First-principles data

With r2SCAN+rVV10, we obtain for antipolar o-HfO2 (Pbca) with 3.12% of cation sites occupied by Y and 3.12% by Ta (no applied stress, one SQS realization with cell contents Hf30YTaO64) an O effective coordination number of 3.4 and a mean O bond length of 2.131 Å.